Formula & Space group & Case & Functional & Theoretical band-gap energy [eV] \\
\hline
ordered Cd$_{0.25}$Hg$_{0.25}$Zn$_{0.5}$S & Cm, #8 & -0.75% strain applied along the [010] axis & HSE & 2.01 \\